PET-OMAD-S (machine-learned potential) gives WC-type niobium nitride a formation enthalpy of -1.35 eV/atom. In the lab, NbN (phase not stated) shows a formation enthalpy of -56.2 kcal/mol, or -1.22 eV/atom (298 K).
r2SCAN gives triclinic O8TaTi2V [P1, triclinic] (remark: doubtful: it includes the strain energy of another functional's geometry) a formation enthalpy of -3.11 eV/atom.